Simulation summary

Au3Co (space group Pm-3m) by MACE-MPA-0 (machine-learned potential) (remark: not the ground state) → mixing energy relative to Au and Co in the Fm-3m structure 226.6 meV per atom
CoAu (space group P4/mmm) by MACE-MPA-0 (machine-learned potential) → mixing energy relative to Au and Co in the Fm-3m structure 270.5 meV per atom
AuCo3 (space group Pm-3m) by PBEsol (remark: doubtful: it includes the strain energy of another functional's geometry) → mixing energy relative to Au and Co in the Fm-3m structure 289.9 meV per atom